Calculated properties

rhombohedral V4C3O in R-3m was studied in DFT (r2SCAN), where its volume equals 9.0 Å³ per atom.
tetragonal xenon(II) fluoride (XeF2) in I4/mmm was studied in HLE17, where its computed band gap equals 3.37 eV.
trigonal tantalum heminitride (Ta2N) in P-31m (-1.5% (0001) biaxial strain) was studied in DFT (PBEsol), where its density of states within about 0.2 eV of the Fermi level equals 0.346 states/eV per atom and its mean in-plane stress, positive in tension equals -7.331 GPa.
D024 TiPt3 in P63/mmc was studied in mBEEF, where its density of states within about 0.4 eV of the Fermi level equals 0.490 states/eV per atom.
tetragonal LaPd6Pb in P4/mmm was studied in DFT (r2SCAN), where its volume equals 17.8 Å³ per atom.
Within hybrid DFT (HSE06), tetragonal RbCdCl2Br in P4/mmm (ε_[001] = -1%, uniaxial) is found to have a volume of 30.3 Å³ per atom.
monoclinic Pd7Sn3 in C2/m (under biaxial strain of +3% in the (001) plane, other dimensions fixed) was studied in r2SCAN+SOC, where its density of states within about 0.2 eV of the Fermi level equals 0.415 states/eV per atom.
Within rev-vdW-DF2, monoclinic AlSBr in P21/m is found to have a volume of 26.5 Å³ per atom.